Calculated properties

Q: What does HSE06 give for the (11-20) face of Zr3C (space group R-3m, No. 166) (9.7 Å film)?
A: The density of states within about 0.2 eV of the Fermi energy is 0.864 states/eV per atom.

Task: estimate the PBEsol result for a (100) slab of BaZn2Sb2 (about 13 Å thick (on the ordered crystal's own axes), with Hg for the outermost Zn).
Answer: density of states within about 0.2 eV of the Fermi energy 0.433 states/eV per atom

Q: What does HSE06 give for MnFe2Co (space group Pmm2, No. 25)?
A: The density of states within about 0.2 eV of the Fermi energy is 0.288 states/eV per atom, the degree of spin polarisation around EF is -27.85 % and the maximum local spin moment is 3.780 μ_B.

Task: estimate the HSE06 result for the (001) face of alpha-Np (3.5 Å film).
Answer: density of states within about 0.2 eV of the Fermi energy 1.123 states/eV per atom

Task: estimate the HSE06 result for the (100) surface of YCo2Ga2 (space group I4/mmm) (8.0 Å film).
Answer: density of states within about 0.2 eV of the Fermi energy 0.528 states/eV per atom

Q: What does PBEsol give for Sc2Pt4AlGe (space group Amm2, No. 38)?
A: The density of states within about 0.2 eV of the Fermi energy is 0.274 states/eV per atom, the Voigt–Reuss–Hill shear modulus is 62.45 GPa, the polycrystalline Young's modulus (Hill) is 166.9 GPa, the Voigt-Reuss-Hill Poisson ratio ν_VRH is 0.336, the polycrystalline longitudinal elastic wave velocity vl is 4.519 km/s and the S-wave velocity of the polycrystalline material is 2.244 km/s.

Task: estimate the HSE06 result for the (110) face of VFeGa (space group I4mm, No. 107) (10.0 Å film).
Answer: density of states within about 0.2 eV of the Fermi energy 0.505 states/eV per atom

Q: What does TM give for PuNiC2 (space group Amm2, No. 38)?
A: The density of states within about 0.2 eV of the Fermi energy is 0.979 states/eV per atom, the average Fermi velocity is 1.308 10⁵ m/s, the degree of spin polarisation around EF is 70.36 % and the maximum local spin moment is 4.971 μ_B.

Task: estimate the r2SCAN result for the (001) face of NiSbTe (space group P213, No. 198) (9.4 Å film).
Answer: density of states within about 0.2 eV of the Fermi energy 0.459 states/eV per atom

Q: What does r2SCAN give for a (100) slab of Ag8Ge (about 9 Å thick)?
A: The density of states within about 0.2 eV of the Fermi energy is 0.263 states/eV per atom.

Q: What does PBEsol give for the (101) face of Ti4SiBi2 (space group I4/mcm, No. 140) (8.9 Å film)?
A: The density of states within about 0.2 eV of the Fermi energy is 1.250 states/eV per atom.

Q: What does r2SCAN give for a (110) slab of HgSb2 (about 10 Å thick, with Bi for the outermost Sb)?
A: The density of states within about 0.2 eV of the Fermi energy is 0.492 states/eV per atom.

Q: What does r2SCAN give for the (001) face of CaLaSe2 (space group I41/amd, No. 141) (17.8 Å film) (remark: doubtful: the k-mesh, or the interpolation on it, may be too coarse)?
A: The density of states within about 0.2 eV of the Fermi energy is 0.340 states/eV per atom.

Q: What does PBEsol give for the (11-20) face of TiIrGe (space group P-6m2, No. 187) (8.5 Å film)?
A: The density of states within about 0.2 eV of the Fermi energy is 1.005 states/eV per atom.

Task: estimate the PBEsol result for the (100) face of Hf2Nb2CN2 (space group Imm2, No. 44) (11.0 Å film).
Answer: density of states within about 0.2 eV of the Fermi energy 0.441 states/eV per atom

Q: What does LDA give for the (101) face of ZrAu (space group P4/mmm, No. 123) (9.8 Å film)?
A: The density of states within about 0.2 eV of the Fermi energy is 1.212 states/eV per atom.

Q: What does LDA give for the (010) surface of TiNiAl6 (space group C2/m) (9.8 Å film)?
A: The density of states within about 0.2 eV of the Fermi energy is 0.600 states/eV per atom.

Q: What does vdW-DF give for the (100) surface of TiTaMo3 (space group Fmm2) (9.5 Å film)?
A: The density of states within about 0.2 eV of the Fermi energy is 1.160 states/eV per atom.

Task: estimate the PBEsol result for VRuAg2 (space group P4/nmm, No. 129).
Answer: density of states within about 0.2 eV of the Fermi energy 0.503 states/eV per atom, Voigt–Reuss–Hill shear modulus 65.10 GPa, polycrystalline Young's modulus (Hill) 171.6 GPa, stiffness matrix element C11 273.6 GPa, stiffness matrix element C12 95.36 GPa and stiffness matrix element C13 128.4 GPa

Q: What does PBEsol+SOC give for the (110) face of Cr5Ir (space group P4/mmm, No. 123) (4.0 Å film) (remark: doubtful)?
A: The density of states within about 0.2 eV of the Fermi energy is 1.133 states/eV per atom, the maximum local spin moment is 1.594 μ_B and the maximum absolute m_orb over all atomic sites is 0.096 μ_B.

Task: estimate the HSE06 result for the (110) face of ScZr3Cu4 (space group P4/mmm, No. 123) (6.8 Å film).
Answer: density of states within about 0.2 eV of the Fermi energy 0.733 states/eV per atom

Task: estimate the BLYP result for V2O3 (space group C2/m).
Answer: density of states within about 0.2 eV of the Fermi energy 0.644 states/eV per atom

Q: What does PBEsol give for the (110) face of Ti4MnIr (space group P4/mmm, No. 123) (8.5 Å film)?
A: The density of states within about 0.2 eV of the Fermi energy is 0.966 states/eV per atom and the maximum local spin moment is 0.000 μ_B.

Q: What does r2SCAN+SOC give for the (100) face of SrAuP (space group I-4m2, No. 119) (6.4 Å film)?
A: The density of states within about 0.2 eV of the Fermi energy is 0.554 states/eV per atom.